Computed values

Calculations on Ti2LiN3 [Cmcm] with HSE06 yield a calculated VBM–CBM gap of 0.72 eV.
With r2SCANh, we obtain for chalcopyrite SnMgP2 a calculated VBM–CBM gap of 2.29 eV.